Simulation summary

Task: estimate the DFT (PBEsol) result for the (001) face of NiIrMo$_2$Ge$_2$ (space group P-4m2) (12.6-Å-thick slab).
Answer: WF 4.29 eV

Q: What does DFT (r2SCAN) give for Ga$_4$W (space group Im-3m)?
A: The cell length a is 5.845 angstrom.